r²SCAN gives the point defect P_Be in wurtzite BeO in #186 a Bader charge of the P atom (defect charge -5) of -2.27 e.